Relaxed structures from a DFT study of interstitial Be at the As core of the 30° Shockley partial in BAs (F-43m)

They can include metastable forms and reference structures, such as a clean host or a free molecule. Learned potentials proposed many of the starting structures, and made any amorphous part.

The defect in the dipole's cell (As288B288Be, charge +1), relaxed in r2SCAN:
577
Lattice="18.0959 -16.6167 0.8433 17.1672 16.6167 -0.6945 0 0 13.5337" pbc="T T T"
As 10.555 7.951 -0.266
B 12.529 8.637 -0.168
B 24.26 8.645 -0.208
B 14.578 3.107 -0.055
As 14.528 5.181 -0.113
As 20.399 5.182 -0.091
B 16.485 5.869 -0.091
B 22.338 5.88 -0.136
As 16.466 7.943 -0.104
As 22.319 7.943 -0.144
B 18.423 8.63 -0.098
As 12.545 10.722 -0.147
As 18.429 10.705 -0.075
B 14.522 11.4 -0.085
B 20.387 11.392 -0.092
As 18.51 2.417 -0.019
B 20.446 3.113 -0.045
As 14.57 13.476 -0.015
As 20.414 13.469 -0.036
B 16.543 14.171 0.009
As 10.85 -0.38 0.136
As 16.666 -0.348 0.089
B 12.767 0.332 0.078
B 18.596 0.344 0.068
B 22.657 -2.406 0.225
B 10.941 -2.454 0.252
As 24.712 -5.854 0.381
B 9.044 -5.269 0.397
As 9.05 -3.227 0.416
As 26.687 -3.017 0.423
As 7.093 -5.926 0.509
B 26.683 -5.13 0.473
B 5.208 -2.461 0.64
B 28.706 -2.374 0.775
As 5.246 -0.331 0.811
B 3.332 0.367 0.797
As 34.763 -0.351 0.974
B 32.849 0.356 1.022
As 3.547 2.445 1.004
B 5.562 3.098 1.086
As 28.85 -0.295 1.158
As 5.6 5.184 1.157
B 29.114 3.186 1.298
As 29.14 5.235 1.327
B 7.585 5.852 1.319
B 25.253 5.916 1.446
B 9.567 8.661 1.391
As 9.635 2.355 1.501
As 27.18 2.523 1.489
As 11.561 5.168 1.496
As 23.322 5.197 1.543
As 13.516 7.946 1.54
As 25.24 7.965 1.454
As 21.436 2.423 1.647
B 11.6 3.086 1.565
B 23.361 3.13 1.584
As 17.47 5.177 1.611
B 13.528 5.866 1.559
B 19.417 5.867 1.6
As 19.396 7.935 1.59
B 15.482 8.632 1.583
B 21.342 8.622 1.561
As 15.494 10.709 1.609
As 21.341 10.684 1.584
B 17.458 11.397 1.627
B 21.534 0.351 1.73
As 15.575 2.414 1.661
B 17.52 3.106 1.66
As 17.5 13.472 1.688
B 19.461 14.169 1.682
B 17.746 -13.47 1.847
As 13.74 -0.356 1.796
As 19.602 -0.346 1.762
As 25.397 -0.294 1.753
B 9.852 0.299 1.807
B 15.674 0.342 1.767
As 15.789 -14.17 1.858
As 17.797 -11.398 1.91
B 19.76 -10.709 1.927
B 15.868 -7.942 1.948
As 15.853 -5.873 1.935
B 17.8 -5.182 1.924
As 17.755 -3.111 1.874
B 13.838 -2.428 1.885
B 19.7 -2.419 1.871
As 8.024 -0.579 1.913
B 13.915 -10.696 1.961
As 13.921 -8.633 1.979
As 19.78 -8.634 1.952
B 21.746 -7.949 1.994
As 21.74 -5.87 1.975
B 11.947 -5.203 1.99
B 23.702 -5.173 2.038
As 11.911 -3.135 1.95
As 23.669 -3.092 1.966
B 25.62 -2.357 2.023
As 25.696 -8.663 2.14
B 10.023 -7.971 2.076
As 10.014 -5.917 2.084
As 27.678 -5.854 2.208
B 6.116 -5.259 2.23
B 8.077 -2.592 2.171
B 27.165 0.571 2.176
As 6.134 -3.212 2.292
B 29.663 -5.192 2.376
As 29.704 -3.111 2.452
B 31.707 -2.438 2.526
As 2.39 -0.354 2.5
B 6.29 0.335 2.524
B 0.465 0.355 2.544
As 31.897 -0.353 2.697
B 30.021 0.351 2.78
As 6.545 2.396 2.797
As 30.079 2.454 2.931
B 28.169 5.925 3.037
B 8.574 3.029 3.099
B 26.209 3.288 3.141
As 8.577 5.138 3.06
As 26.208 5.292 3.135
As 10.553 7.952 3.118
B 10.553 5.854 3.152
B 22.344 5.875 3.247
As 22.321 7.937 3.24
B 12.527 8.638 3.217
B 24.267 8.625 3.178
As 12.542 10.725 3.24
As 12.617 2.4 3.304
As 24.326 2.459 3.28
B 14.571 3.103 3.328
B 20.452 3.109 3.337
As 14.523 5.177 3.27
As 20.403 5.179 3.291
B 16.48 5.866 3.293
As 16.463 7.94 3.279
B 18.419 8.627 3.284
As 18.426 10.7 3.308
B 14.519 11.402 3.302
B 20.379 11.388 3.292
As 20.41 13.462 3.35
B 18.615 0.344 3.445
B 24.362 0.369 3.392
As 18.516 2.416 3.362
As 14.563 13.478 3.374
B 16.537 14.171 3.397
As 18.7 -14.172 3.527
As 10.803 -0.39 3.545
As 16.68 -0.348 3.464
As 22.479 -0.336 3.459
B 12.737 0.329 3.478
B 14.846 -13.462 3.576
B 20.677 -13.475 3.552
As 14.881 -11.393 3.632
As 20.734 -11.401 3.618
B 16.83 -10.704 3.611
As 16.844 -8.633 3.635
B 18.798 -7.944 3.639
As 18.787 -5.872 3.625
B 14.871 -5.187 3.626
B 20.741 -5.184 3.647
As 14.828 -3.118 3.579
As 20.697 -3.111 3.589
B 16.764 -2.421 3.553
B 22.644 -2.406 3.612
B 22.712 -10.726 3.681
As 11.005 -8.646 3.746
As 22.735 -8.64 3.701
B 12.946 -7.947 3.682
As 12.932 -5.885 3.671
B 10.926 -2.46 3.651
B 24.709 -7.953 3.798
As 24.714 -5.855 3.763
B 9.04 -5.259 3.812
As 9.027 -3.21 3.834
As 26.702 -3.031 3.799
As 7.093 -5.937 3.896
B 26.689 -5.137 3.853
B 5.192 -2.468 4.013
B 27.226 0.566 4.001
B 28.734 -2.391 4.136
As 5.289 -0.378 4.157
B 3.38 0.351 4.205
As 34.746 -0.351 4.378
As 28.983 -0.318 4.419
B 32.822 0.355 4.429
As 3.55 2.437 4.392
B 5.55 3.118 4.47
As 5.596 5.195 4.543
B 29.133 3.194 4.647
As 27.212 2.515 4.72
As 29.146 5.239 4.698
B 7.582 5.856 4.704
B 9.566 8.663 4.776
As 9.62 2.353 4.889
B 11.594 3.082 4.949
As 11.558 5.165 4.88
As 23.32 5.197 4.935
B 13.526 5.863 4.942
B 25.251 5.915 4.86
As 13.515 7.943 4.923
As 25.241 7.961 4.86
B 21.341 8.621 4.943
As 25.524 -0.279 5.014
As 15.579 2.415 5.04
As 21.432 2.423 5.039
B 17.523 3.106 5.041
B 23.356 3.131 4.976
As 17.471 5.177 4.992
B 19.417 5.866 4.982
As 19.395 7.934 4.971
B 15.481 8.629 4.966
As 15.494 10.705 4.991
As 21.337 10.682 4.966
B 17.456 11.394 5.009
B 15.69 0.342 5.139
B 21.516 0.35 5.137
As 17.497 13.468 5.07
B 19.452 14.167 5.062
As 15.782 -14.17 5.248
B 17.742 -13.47 5.235
As 13.765 -0.359 5.163
As 19.593 -0.347 5.162
B 9.791 0.297 5.239
As 17.795 -11.397 5.295
B 13.919 -10.693 5.339
B 19.759 -10.708 5.311
As 19.781 -8.632 5.335
B 15.869 -7.942 5.331
As 15.854 -5.874 5.319
B 17.8 -5.183 5.308
As 11.924 -3.143 5.328
As 17.754 -3.112 5.258
As 23.682 -3.081 5.344
B 13.847 -2.432 5.266
B 19.697 -2.42 5.257
As 13.924 -8.632 5.361
B 21.747 -7.946 5.378
As 21.743 -5.866 5.358
B 11.952 -5.212 5.372
B 23.709 -5.166 5.418
B 25.646 -2.344 5.386
As 25.695 -8.66 5.524
B 10.03 -7.99 5.46
As 10.026 -5.948 5.461
As 27.674 -5.852 5.595
B 6.111 -5.258 5.61
B 8.043 -2.567 5.56
As 6.114 -3.208 5.664
B 29.657 -5.186 5.766
As 29.692 -3.101 5.847
B 31.687 -2.431 5.917
As 8.033 -0.561 5.925
As 2.381 -0.354 5.871
B 6.223 0.335 5.868
B 0.473 0.356 5.921
As 31.802 -0.339 6.11
B 29.851 0.384 6.2
As 6.525 2.398 6.17
As 30.029 2.467 6.321
As 8.573 5.141 6.444
B 28.178 5.904 6.421
B 8.567 3.035 6.481
B 26.27 3.117 6.514
As 26.243 5.199 6.512
B 10.552 5.854 6.535
As 10.553 7.951 6.501
B 22.338 5.877 6.631
As 22.318 7.939 6.623
B 12.528 8.637 6.599
B 24.259 8.639 6.56
As 12.544 10.721 6.62
B 24.512 0.381 6.741
As 12.632 2.405 6.682
As 18.512 2.416 6.746
As 24.349 2.441 6.656
B 14.581 3.107 6.709
B 20.446 3.112 6.721
As 14.528 5.18 6.653
As 20.399 5.181 6.675
B 16.484 5.868 6.675
As 16.464 7.941 6.663
B 18.419 8.627 6.668
As 18.423 10.699 6.692
B 14.52 11.4 6.682
B 20.374 11.386 6.674
As 20.397 13.459 6.73
As 16.675 -0.349 6.849
As 22.559 -0.336 6.82
B 12.801 0.334 6.841
B 18.601 0.343 6.831
As 14.566 13.476 6.751
B 16.537 14.171 6.775
As 18.704 -14.171 6.909
B 20.677 -13.472 6.932
B 16.765 -2.422 6.937
As 10.901 -0.383 6.909
B 14.822 -13.469 6.963
As 14.872 -11.396 7.017
As 20.733 -11.399 7.001
B 16.826 -10.706 6.996
As 16.843 -8.633 7.019
B 18.798 -7.944 7.023
As 18.788 -5.87 7.008
B 14.872 -5.19 7.01
B 20.745 -5.182 7.03
As 14.831 -3.12 6.962
As 20.704 -3.107 6.97
B 10.942 -2.469 7.023
B 22.657 -2.407 6.992
B 22.71 -10.72 7.066
As 11.005 -8.661 7.132
As 22.734 -8.637 7.086
B 12.946 -7.955 7.066
As 12.933 -5.891 7.055
As 24.711 -5.852 7.148
B 24.707 -7.95 7.182
B 9.055 -5.304 7.174
B 26.683 -5.13 7.239
As 9.054 -3.281 7.17
As 26.687 -3.017 7.19
As 7.091 -5.934 7.272
B 5.17 -2.466 7.382
B 28.706 -2.373 7.541
As 5.205 -0.362 7.507
B 3.321 0.359 7.59
As 34.754 -0.351 7.739
B 32.843 0.356 7.788
As 3.538 2.44 7.776
As 28.851 -0.294 7.924
B 5.547 3.115 7.853
As 5.593 5.193 7.927
B 29.114 3.184 8.066
As 29.141 5.233 8.095
B 7.58 5.856 8.088
B 25.253 5.913 8.214
As 25.242 7.961 8.221
B 9.567 8.663 8.158
As 9.652 2.368 8.261
As 27.18 2.523 8.257
B 11.614 3.095 8.329
As 11.567 5.174 8.261
As 23.322 5.196 8.31
B 13.531 5.869 8.325
As 13.517 7.948 8.307
B 21.343 8.624 8.326
As 21.341 10.687 8.345
As 15.583 2.417 8.425
As 21.436 2.423 8.414
B 17.525 3.108 8.425
B 23.361 3.129 8.351
As 17.473 5.179 8.377
B 19.419 5.868 8.367
As 19.397 7.936 8.355
B 15.482 8.633 8.35
As 15.493 10.709 8.376
B 17.455 11.396 8.393
B 19.446 14.168 8.444
As 19.602 -0.347 8.529
As 25.397 -0.294 8.52
B 15.698 0.344 8.527
B 21.534 0.351 8.497
As 17.491 13.471 8.456
As 15.787 -14.169 8.625
B 17.743 -13.469 8.614
As 17.757 -3.111 8.641
B 13.851 -2.431 8.649
B 19.701 -2.419 8.638
As 8.081 -0.56 8.552
As 13.778 -0.357 8.552
B 9.908 0.317 8.572
As 17.796 -11.397 8.677
B 13.915 -10.697 8.728
B 19.758 -10.707 8.694
As 13.923 -8.635 8.747
As 19.779 -8.633 8.719
B 15.868 -7.943 8.715
As 15.855 -5.874 8.703
As 21.739 -5.869 8.744
B 17.801 -5.183 8.691
As 11.927 -3.144 8.709
As 23.668 -3.092 8.734
B 10.031 -7.989 8.844
B 21.745 -7.948 8.763
As 10.028 -5.945 8.846
B 11.955 -5.213 8.755
B 23.702 -5.172 8.805
B 25.62 -2.357 8.79
As 25.695 -8.66 8.907
B 8.072 -2.577 8.855
B 27.165 0.571 8.944
As 27.677 -5.853 8.975
B 6.117 -5.249 8.987
As 6.127 -3.195 9.022
B 29.663 -5.192 9.144
As 29.704 -3.111 9.219
B 6.291 0.32 9.161
B 31.706 -2.438 9.294
As 2.358 -0.353 9.262
B 0.445 0.355 9.314
As 31.896 -0.353 9.464
B 30.02 0.35 9.548
As 6.551 2.384 9.535
As 30.079 2.453 9.7
As 8.579 5.139 9.824
B 28.17 5.923 9.808
B 8.584 3.03 9.858
B 26.208 3.288 9.909
As 26.208 5.292 9.903
B 10.557 5.856 9.917
As 10.554 7.954 9.884
B 24.268 8.629 9.943
As 24.326 2.459 10.047
As 14.53 5.183 10.036
B 22.345 5.876 10.014
As 16.466 7.943 10.046
As 22.323 7.94 10.005
B 12.529 8.64 9.984
As 12.542 10.726 10.007
As 12.637 2.41 10.065
As 18.517 2.417 10.13
B 14.585 3.11 10.093
B 20.453 3.11 10.104
As 20.404 5.18 10.058
B 16.486 5.87 10.059
B 18.422 8.63 10.051
As 18.427 10.702 10.074
B 14.519 11.402 10.07
B 20.381 11.39 10.054
As 14.563 13.478 10.143
As 20.406 13.463 10.105
As 16.683 -0.348 10.235
As 22.478 -0.336 10.227
B 12.799 0.34 10.22
B 18.617 0.345 10.215
B 24.362 0.369 10.159
B 16.536 14.171 10.166
As 18.695 -14.171 10.295
B 14.845 -13.462 10.344
B 20.672 -13.471 10.318
As 14.832 -3.118 10.347
B 16.767 -2.42 10.321
As 10.897 -0.372 10.279
As 14.88 -11.393 10.4
As 20.731 -11.399 10.386
B 16.83 -10.703 10.379
As 16.844 -8.632 10.403
B 18.798 -7.943 10.407
As 12.935 -5.887 10.44
As 18.786 -5.871 10.393
B 14.873 -5.187 10.394
B 20.741 -5.184 10.415
As 20.696 -3.111 10.357
B 10.949 -2.452 10.401
B 22.643 -2.406 10.38
B 22.71 -10.725 10.451
As 11.007 -8.649 10.517
As 22.734 -8.64 10.471
B 12.948 -7.949 10.45
As 24.713 -5.855 10.531
As 9.049 -3.22 10.528
B 24.708 -7.952 10.566
As 7.097 -5.93 10.65
B 9.049 -5.267 10.552
B 26.689 -5.137 10.62
As 26.702 -3.031 10.567
B 5.185 -2.458 10.746
B 27.225 0.566 10.769
B 28.733 -2.391 10.904
As 5.263 -0.367 10.856
B 3.359 0.354 10.949
As 34.738 -0.351 11.148
As 28.982 -0.319 11.187
B 32.818 0.354 11.201
As 3.55 2.435 11.152
B 5.56 3.096 11.229
As 5.6 5.182 11.307
B 29.133 3.194 11.416
As 27.212 2.515 11.488
As 29.146 5.239 11.468
B 7.585 5.851 11.47
B 9.566 8.662 11.543
As 8.085 -0.479 11.636
As 9.66 2.374 11.645
As 11.569 5.176 11.645
B 25.251 5.918 11.626
As 25.241 7.966 11.625
B 11.617 3.099 11.713
B 23.355 3.132 11.743
As 23.32 5.199 11.702
B 13.533 5.87 11.708
B 19.42 5.869 11.749
As 13.519 7.948 11.69
As 19.398 7.939 11.738
B 15.485 8.632 11.733
B 21.347 8.626 11.709
As 21.343 10.693 11.729
As 25.524 -0.28 11.781
As 15.581 2.417 11.81
As 21.431 2.424 11.806
B 17.524 3.108 11.809
As 17.473 5.18 11.76
As 15.497 10.707 11.758
B 17.46 11.396 11.776
As 17.503 13.469 11.838
B 19.464 14.168 11.827
As 13.765 -0.355 11.938
As 19.591 -0.347 11.932
B 15.69 0.344 11.912
B 21.515 0.351 11.906
As 15.781 -14.17 12.017
B 17.74 -13.47 12.003
As 17.753 -3.111 12.027
B 13.847 -2.428 12.031
B 19.696 -2.419 12.026
B 9.912 0.323 11.951
As 17.795 -11.397 12.062
B 13.918 -10.693 12.108
B 19.758 -10.707 12.078
As 13.923 -8.631 12.13
As 19.78 -8.631 12.103
B 15.868 -7.941 12.099
B 21.747 -7.946 12.146
As 15.853 -5.873 12.088
As 21.743 -5.866 12.126
B 11.952 -5.207 12.137
B 17.799 -5.182 12.076
As 11.922 -3.138 12.093
As 23.681 -3.081 12.112
B 10.027 -7.98 12.226
As 10.022 -5.931 12.225
B 23.709 -5.166 12.186
B 8.073 -2.518 12.247
B 25.646 -2.344 12.153
As 25.696 -8.663 12.291
As 27.674 -5.852 12.362
B 6.127 -5.255 12.375
As 6.114 -3.191 12.394
B 29.657 -5.187 12.533
As 29.692 -3.101 12.615
As 2.388 -0.355 12.626
B 6.324 0.324 12.563
B 31.688 -2.431 12.685
B 0.478 0.355 12.687
As 31.801 -0.339 12.879
As 6.558 2.384 12.929
B 29.851 0.384 12.97
As 30.03 2.466 13.089
B 8.587 3.025 13.245
As 8.58 5.136 13.208
B 28.176 5.91 13.188
B 26.269 3.119 13.28
As 26.242 5.202 13.279
B 10.556 5.853 13.301
As 24.349 2.442 13.422
Be 7.301 -1.13 13.519
B 24.512 0.381 13.507
As 12.627 2.405 13.453
As 22.559 -0.336 13.588
As 18.707 -14.171 13.674
B 14.822 -13.469 13.731
B 20.68 -13.471 13.694
As 14.824 -3.117 13.732
As 20.703 -3.106 13.738
B 16.76 -2.421 13.705
As 14.872 -11.396 13.784
As 20.735 -11.399 13.767
B 16.826 -10.706 13.763
B 22.714 -10.729 13.831
As 16.843 -8.633 13.786
B 12.943 -7.95 13.833
B 18.798 -7.944 13.79
As 12.928 -5.886 13.824
As 18.788 -5.87 13.776
B 14.868 -5.187 13.779
B 20.745 -5.181 13.797
As 11.001 -8.65 13.9
As 22.736 -8.642 13.852
B 24.709 -7.952 13.948
